Simulation summary

## attack of H$_{2}$O$_{2}$ on the oxidized titanium nitride surface model Ti(OH)$_{3}$-NH$_{2}$ in water that cleaves Ti–N and leaves O–O intact, 3 further explicit waters, etchant at 1 mol/L, a path on which the metal first binds the new group
PBE0-D3(BJ)/SMD//B3LYP-D4 results
remark: this method missed its lab check; in ωB97M-V/SMD it lies below a neighboring minimum, so is no barrier from that side; includes the metal's uptake of water; the metal may hold too few waters
free energy of the H-transfer transition state TS3 relative to the isolated reactants at 25 °C: -22.5 kJ mol⁻¹

## amorphous SiBCN with 8% H (modelled as Si28B24N54C8H10), reaction Si-N + CH3OH → Si-OCH3 + H-N of one molecule with one Si-N bond, at one 1.75 Å bond picked as typical, with the attacked Si bonded to 4 N, and the leaving N to 3 Si at angles of 99° and 125° to the bond
rev-vdW-DF2 on r2SCAN+rVV10 geometries results
remark: the same calculation in r2SCAN+rVV10 missed its lab check on reaction energies; the glass is a bond-switching model; other bonds change too; this glass's gap and easiest reactions may be those of defects; the attacked bond doesn't fully break
energy of reaction from the separated gas molecule and glass, negative when energetically favored: 2.72 eV

## IrAl$_{3}$ in P6$_{3}$/mmc, unsupported nanowire of diameter 0.56 nm with its axis along [10$\bar{1}$0], made, 12 atoms per repeat, as Al9Ir3, 300 K, current along the wire
PBEsol on rescaled r2SCAN geometries results
remark: not checked against measurements; partly reconstructed from the ideal cut
ballistic Landauer conductance at μ − E$_{F}$ = -0.2 eV: 0.997 G₀
ballistic Landauer conductance at μ − E$_{F}$ = -0.1 eV: 0.933 G₀
ballistic Landauer conductance at μ − E$_{F}$ = +0.1 eV: 0.787 G₀
ballistic Landauer conductance at μ − E$_{F}$ = +0.2 eV: 0.628 G₀

## loss of one O atom from adsorbed RhO(CH$_{2}$CHCHCH$_{2}$) to the Rh(100) surface, leaving Rh(CH$_{2}$CHCHCH$_{2}$)* and O*
r2SCAN+rVV10//rev-vdW-DF2 results
remark: the same calculation in rev-vdW-DF2 missed its lab check
E$_{TS}$ − E$_{IS}$, with the adsorbed reactant as initial state: 0.22 eV